First-principles data

Calculations on orthorhombic CsRb$_3$P$_2$I$_{10}$ in Pmm2, #25 with r2SCAN (remark: doubtful) yield an electron effective mass of 0.57 electron masses. Calculations on monoclinic Mg$_3$LuSc$_2$N$_3$O$_3$ in C2/m, #12 with AM05 yield an electron effective mass of 0.19 electron masses.